First-principles data

compound & space group & theory & remark & mixing energy relative to AgCu₆Ge and NiCu₆Ge in the P6̄m2 structure [meV atom⁻¹] \\
\hline
NiAgCu12Ge2 & Imm2 & BEEF-vdW & doubtful: it includes the strain energy of another functional's geometry & 0.231 \\